Calculated properties

When Mg2CrN3 [Cmc21] is calculated with r²SCAN, the unsigned quadrupole coupling constant (QCC) of Cr is 22.9 MHz and the highest Cr NQR frequency is 11.5 MHz.